Calculated properties

At the SevenNet-l3i5+D3(BJ) (machine-learned potential) level, ordered Sc₀.₄In₀.₂Al₀.₄N [P1̄, No. 2] shows a ΔH_f of -1.26 eV per atom.